Computed values

With r²SCAN, we obtain for SrLa₃Ni in #221 an unscreened free-electron (Drude) plasma energy of 3.24 eV, a lowest plasmon energy of 9.48 eV, a plasmonic figure of merit −ε′/ε″ at 633 nm of 0.38, a solar absorptivity of the opaque material of 40 %, a luminous transmittance of a 10 nm thick film of 32 % and a mean ε2 over 800–2500 nm (interband only, no Drude term) of 33.
With r²SCAN, we obtain for CrTiVS₄ in #8 a 11 component of the elastic stiffness tensor in Voigt notation of 133 GPa, a 12 component of the elastic stiffness tensor in Voigt notation of 38.7 GPa, a 13 component of the elastic stiffness tensor in Voigt notation of 41.3 GPa, a 22 component of the elastic stiffness tensor in Voigt notation of 156 GPa, a 23 component of the elastic stiffness tensor in Voigt notation of 44.5 GPa and a 33 component of the elastic stiffness tensor in Voigt notation of 161 GPa.
Calculations on YSbO₃ in #160 with r²SCAN yield an effective mass of holes in the a–b plane of 2.1 m_0 and an effective hole mass along the crystallographic c axis of 10 m_0.
With r²SCAN, we obtain for Cu₂U₃S₇ in #173 an effective mass of holes in the a–b plane of 2.7 m_0 and an effective hole mass along the crystallographic c axis of 2.4 m_0.